DFT results

According to GGA-PBEsol, Rb2NaRhCl6 in P-3m1 has an energy of formation of -1.50 eV/atom.